| crystal | symmetry | case | method | remark | result |
|---|---|---|---|---|---|
| Nb1 S2 Se2 Sn2 Te2 | Cm, no. 8 | - | OFR2 | - | mean density of states in a window of roughly ±0.4 eV centred on EF 0.326 states/eV per atom |
| In1 S1 Se1 Zr1 | R3m, no. 160 | Hf incorporated on the Zr sublattice, site fraction 1/7 | rev-vdW-DF2 | doubtful: it includes the strain energy of another functional's geometry | energy of substitution -0.01 eV |
| Ag1 Ba1 Si1 | Immm, no. 71 | (100) surface, 6.7 Å thick | DFT-r2SCAN | - | E_surf 0.75 J m-2 |
| Hf1 N6 Nb3 Ta2 | P-6m2, no. 187 | neutral C in an interstitial position, 48-atom supercell | DFT-r2SCAN | - | maximum host-atom displacement Δr_max 1.436 Å |
| ZnAl | P4/mmm | (110) surface, 11.9 Å film | DFT-HSE06 | doubtful: it includes the strain energy of another functional's geometry | E_surf 0.94 J m-2 |
| Ca2 Cu4 Ge1 Si1 | P-3m1, no. 164 | Zn incorporated on the Cu sublattice (next to 3 Cu and 3 Si), site fraction 1/16 | DFT-r2SCAN | - | mean density of states in a window of roughly ±0.4 eV centred on EF 0.345 states/eV per atom |
| Hf1 Ir1 Pd1 Sc1 | F-43m, no. 216 | - | PET-OMat-S (machine-learned potential) | - | vL (polycrystal) 4.152 km/s; aggregate shear-wave velocity VS 1.813 km/s; elastic-constant Debye temperature TD 233.8 K |
| F8 Ge2 Sn1 | C2/m, no. 12 | 2D sheet, 1 ML | r2SCAN+rVV10 | - | E_vac − E_VBM 7.36 eV |
| Fe1 Ir2 Ti3 | P4/mmm, no. 123 | (101) surface, 5.6 Å thick | DFT-HSE06 | - | computed bandgap 0.00 eV |
| Br2 Cl2 Mn1 | P-1, no. 2 | - | GAM | - | largest atomic spin magnetic moment 3.417 μ_B |
| Ba1 Cu2 Ga1 S4 | I-42m, no. 121 | - | r2SCAN+D3(BJ)-ATM+SOC | doubtful: it includes the strain energy of another functional's geometry | heat of formation -1.04 eV/atom |
| ordered In0.6Ga0.4N | I-4m2, no. 119 | - | HISS | - | computed largest gap near EF 1.808 eV; computed electronic gap between occupied and empty levels 1.808 eV |
| Cd1 O3 Zn2 | Cmc21, no. 36 | - | r2SCAN+SOC | - | mixing enthalpy with respect to P63mc ZnO and P63mc CdO -1.221 meV per atom |
| Ni2 Pd2 Zn3 | R-3m, no. 166 | (100) surface, 10.0 Å thick | PBEsol+DMFT | - | long-time d-shell moment in the paramagnet (maximum over sites) 0.444 μ_B; largest unscreened (instantaneous) d-shell local moment 0.966 μ_B; quasiparticle mass enhancement 1/Z 1.691 |
| MgP2 | Pna21 | - | TASK | - | mh* (harmonic average over directions) 1.064 m_e |
| PdAl4Si | I41/amd | (110) surface, 10.5 Å film | DFT (LDA) | - | computed bandgap 0.00 eV |